Simulation summary

formula	space group	case	functional	remark	result
Sc2Ni2Sn	P4/mbm	(100) surface, 7.0 Å film	r2SCAN	-	average DOS within approximately ±0.2 eV of the Fermi level 0.637 states/eV per atom
FeNi2	P2/m	(0 0 1) face, thickness t = 18.1 Å	optB88-vdW	-	average DOS within approximately ±0.2 eV of the Fermi level 0.972 states/eV per atom; spin polarisation near the Fermi level -66.34 %; highest spin moment of any atom 2.868 Bohr magnetons
PdNb2S6	C2/m	isolated sheet, 2 monolayers	r²SCAN+rVV10	-	average DOS within approximately ±0.2 eV of the Fermi level 0.138 states/eV per atom
IrCo6	C2/m	(100) surface, 8.2 Å film	PBE	-	average DOS within approximately ±0.2 eV of the Fermi level 1.064 states/eV per atom; spin polarisation near the Fermi level -60.03 %; highest spin moment of any atom 1.824 Bohr magnetons
Si2CGe	P3m1	(11-20) face, thickness t = 5.2 Å	LDA	-	average DOS within approximately ±0.2 eV of the Fermi level 0.506 states/eV per atom
PtPd	C2/m	(1 0 0) face, thickness t = 4.6 Å	PBEsol	-	average DOS within approximately ±0.2 eV of the Fermi level 2.220 states/eV per atom
B1 scandium nitride	-	(1 1 0) face, thickness t = 4.7 Å	LDA	-	average DOS within approximately ±0.2 eV of the Fermi level 0.299 states/eV per atom
ordered PtSe0.5Te1.5	Cm	(0 1 0) face, thickness t = 8.0 Å	r2SCAN	-	average DOS within approximately ±0.2 eV of the Fermi level 0.573 states/eV per atom
IrCuAl4	I422	-	PBE	-	average DOS within approximately ±0.2 eV of the Fermi level 0.385 states/eV per atom
rhombohedral Sb	R-3m	(0001) surface, 7.3 Å film	PBEsol	-	average DOS within approximately ±0.2 eV of the Fermi level 0.106 states/eV per atom
Ni2InBi	Pmn2_1	(1 0 0) face, thickness t = 6.1 Å	vdW-DF-cx	-	average DOS within approximately ±0.2 eV of the Fermi level 0.776 states/eV per atom
NaCl-type indium phosphide	-	(0 0 1) face, thickness t = 16.4 Å	PBEsol	-	average DOS within approximately ±0.2 eV of the Fermi level 0.577 states/eV per atom
CeCu2Ge2	I4/mmm	-	PBE	doubtful	average DOS within approximately ±0.2 eV of the Fermi level 1.258 states/eV per atom; spin polarisation near the Fermi level 72.51 %
Ag2CuSn	P2_1/m	(0 1 0) face, thickness t = 9.3 Å	PBE	-	average DOS within approximately ±0.2 eV of the Fermi level 0.278 states/eV per atom
rock-salt hafnium nitride	Fm-3m	(0 0 1) face, thickness t = 11.2 Å	r2SCAN	-	average DOS within approximately ±0.2 eV of the Fermi level 0.277 states/eV per atom
fcc palladium	-	-	RPBE	-	average DOS within approximately ±0.2 eV of the Fermi level 2.114 states/eV per atom; mean Fermi speed 2.928 10⁵ m/s